DFT results

Formula & Space group & System & Method & WF [eV] \\
\hline
orthorhombic Ti3P(112) surface & Cmcm, No. 63 & - & PBEsol & 3.99 \\
Tc4N & P2/m & (001) surface & r²SCAN & 4.82 \\
orthorhombic Ta5B6(131) surface & Cmmm, No. 65 & - & r²SCAN & 4.39 \\
cubic RhCoFeMn(110) surface & F-43m, No. 216 & - & r²SCAN & 4.60 \\